Simulation summary

crystal & symmetry & system & experiment & theory & remark & surface energy per unit area [J m-2] \\
\hline
β-HgCu$_2$I$_4$(101) surface & I$\bar{4}$2m & 16.7 Å film & - & PET-OMat-S+D3(BJ) (machine-learned potential) & - & 0.26 \\
intermetallic TaW$_2$(001) surface & Fmmm & 6.7 Å film & - & MACE-MPA-0 (machine-learned potential) & - & 3.33 \\
α-quartz SiO2 & P3121 & (0001) surface, 5.5 Å film & SiO2 (quartz, P3121): mean surface energy = 0.78 J/m² (powder) & BKS (force field) & - & 3.59 \\
ordered PbS$_{0.5}$Te$_{0.5}$(11$\bar{2}$0) surface & P3m1 & 8.6 Å film & - & DFT-LDA & doubtful: it includes the strain energy of another functional's geometry & 0.39 \\
ordered Mg$_{0.25}$Cd$_{0.25}$Zn$_{0.5}$S(010) surface & Cm & 7.8 Å film & - & PET-OMat-S (machine-learned potential) & - & 0.36 \\
intermetallic MgAg$_3$(100) surface & I4/mmm & 10.2 Å film & - & PW91 & doubtful: it includes the strain energy of another functional's geometry & 0.90 \\
ordered Ta$_{0.5}$Nb$_{0.5}$N(100) surface & Amm2 & 10.3 Å film & - & PW91 & doubtful: it includes the strain energy of another functional's geometry & 2.96 \\
intermetallic TiWRu$_2$(110) surface & P4/mmm & 10.4 Å film & - & DFT (PBEsol) & - & 2.74 \\